{"formula": "LaSc5Rh4", "sg": "P4/mmm", "case": "neutral Rh vacancy (site 1 of 2), 40-atom cell", "xc": "r2SCAN meta-GGA", "density of states within about 0.4 eV of the Fermi energy [states/eV per atom]": 0.653}
{"formula": "Cd₂SSe₂Zn", "sg": "Cmc2₁, no. 36", "case": "gallium-on-zinc substitution, 1 in 6", "xc": "HSE06 hybrid DFT", "remark": "doubtful: it includes the strain energy of another functional's geometry", "substitution energy [eV]": 1.5}